Computed values

Task: estimate the r2SCAN result for off-center F_Ti in TiSi2 (titanium disilicide) (Fddd) (a < b < c axis setting) (remark: not checked against measurements).
Answer: relative formation energy of F (most stable site = 0) under extreme Ti-rich conditions, at which a native defect forms at no energy cost 3.65 eV, relative formation energy of F (most stable site = 0) under extreme Si-rich conditions, at which a native defect forms at no energy cost 0.00 eV and defect formation energy relative to the lowest-energy F site, with chemical potentials halfway between their extremes 0.90 eV

Task: estimate the PBEsol on r2SCAN geometries result for vacancy-mediated magnesium diffusion in WSi2 (tungsten silicide) (I4/mmm) (replacing silicon, with a silicon-site vacancy as its partner) (remark: not checked against measurements; activation energies built on it missed their lab check).
Answer: barrier to migration parallel to the (001) plane 0.77 eV, upper bound on the migration barrier for three-dimensional diffusion 2.03 eV and maximum saddle-point energy of the dopant-moving jumps, with the lowest dopant–vacancy pair as zero 0.40 eV

Q: What does ωB97M-V//ωB97X-D3(BJ) give for the breakup of the free SiO(OH)⁻ ion into separated SiO and OH⁻ fragments (remark: not checked against measurements)?
A: The 0 K dissociation energy is 3.40 eV.

Q: What does r2SCAN give for a defect pair of a carbon substitutional and a phosphorus substitutional in diamond-cubic germanium (Fd-3m) (at the measured lattice, charge -1, atom: C with 3 Ge at 1.94 to 1.95 Å, part of the defect)?
A: The ground-state partial charge on carbon from Bader analysis is -1.23 e.

Q: What does transition-state theory on r2SCAN+rVV10 (no better than guessing on published processes) give for the initial uptake of SiH3Cl with no inhibitor on unpassivated Si(100) with a p(2×2) asymmetric-dimer structure compared to a-SiO2 with 4.1 OH sites per square nanometer (precursor pressure of 10 Pa) (remark: this method missed its lab check on sticking probabilities; first steps on ideal surfaces, not a film's selectivity; one patch of a glass that a learned potential made; the slab has a lower form; this approach missed its lab check on selectivity)?
A: The number of orders of magnitude by which the uptake rate on bare Si exceeds that on SiO2 at 400 °C is 5.9, the number of orders of magnitude by which the uptake rate on bare Si exceeds that on SiO2 at 500 °C is 5.2 and the number of orders of magnitude by which the uptake rate on bare Si exceeds that on SiO2 at 600 °C is 4.2.

Q: What does RPBE//rev-vdW-DF2 give for the reaction Ni(tmeda)* → Ni* + tmeda* on Ni-terminated δ-Ni2Si(100) (axes b < a < c) (tmeda: tetramethylethylenediamine) (remark: this method puts whole depositions too far uphill)?
A: The reaction energy for separately adsorbed reactants and products is 0.01 eV.

Task: estimate the transition-state theory on r2SCAN-D4//PBE0-D3(BJ) result for the gas-phase reaction MnCp2 + HF → MnCpF + CpH (remark: not checked against measurements; the saddle lies below the separated products; a ground state's spin is unsure; the reactants first form a complex; the barrier from the reactants' complex may be much higher).
Answer: log10 of the pseudo-first-order rate constant in s⁻¹ at 100 Pa of co-reactant and 200 °C 5.0, log10 of the pseudo-first-order rate constant in s⁻¹ at 100 Pa of co-reactant and 300 °C 4.5 and log10 of the pseudo-first-order rate constant in s⁻¹ at 100 Pa of co-reactant and 400 °C 4.2

Task: estimate the r2SCAN result for Mg on Ga's site next to interstitial H in β-Ga2O3 (C2/m) (charge 0, on the Ga site with 6 O at 1.94 to 2.07 Å) (remark: such values missed their lab check).
Answer: initial-state chemical shift of the oxygen 1s binding energy for one atom 0.9 Å from the centre of the defect, referenced to the perfect lattice 1.46 eV, initial-state chemical shift of the oxygen 1s binding energy for one atom 2.1 Å from the centre of the defect, referenced to the perfect lattice -0.47 eV, initial-state chemical shift of the oxygen 1s binding energy for one atom 2.4 Å from the centre of the defect, referenced to the perfect lattice -0.22 eV, initial-state chemical shift of the oxygen 1s binding energy for one atom 2.6 Å from the centre of the defect, referenced to the perfect lattice -0.71 eV, O 1s binding energy shift from the defect-free crystal in the initial-state approximation, for one atom 2.8 Å from the defect centre (lower value of 2 site types at this distance) -0.60 eV and initial-state O 1s core-level binding energy shift relative to the pristine crystal, averaged over 2 atoms at 2.8 Å from the defect center (higher value of 2 inequivalent site types at that distance) 0.04 eV